First-principles data

* CrFe2Ni9 (space group P4/mmm): DFT-PBEsol lowest optical phonon at the zone centre (negative if imaginary) 120.5 cm⁻¹
* Mn2Ni3 (space group R-3m), -1.2% biaxial strain in the (10-10) plane: MEAM (force field) energy relative to the unstrained cell 2.808 meV/atom, mean in-plane stress, positive in tension -3.328 GPa